Calculated properties

Formula & Symmetry & Method & Remark & E$_{f}$ [eV per atom] \\
\hline
Zr$_{2}$Pt$_{2}$GaAl & P$\bar{6}$m2 & PBEsol & - & -0.97 \\
CoNiAgIr & Pmm2 & optB88-vdW & doubtful: it includes the strain energy of another functional's geometry & 0.31 \\
LaGaOS2 & Pbcm & r2SCAN+D3(BJ)-ATM & - & -2.23 \\
CuIr$_{3}$ & Cmmm & LDA & doubtful: it includes the strain energy of another functional's geometry & 0.18 \\